First-principles data

amorphous InGaZnO4, O atom (bonded to 1 Ga and 2 Zn; to 1 In, 1 Ga and 2 Zn without the defect; 3.58 Å from the defect) at interstitial H (charge -1; as H on metal; nearest metals Zn at 1.7 Å, Zn at 1.8 Å, Ga at 3.0 Å, Ga at 3.0 Å and Zn at 3.2 Å) by r2SCAN (remark: not checked against measurements; a learned potential made the glass; usually not the lowest form at this charge; without the cell's charged background, about 0.2 eV higher per unit of positive charge; with the core hole its sign may differ) => O 1s binding energy shift in the initial-state approximation, relative to the O mean in the pristine film -0.16 eV, initial-state ΔBE(O 1s) vs. the same atom without the defect -0.29 eV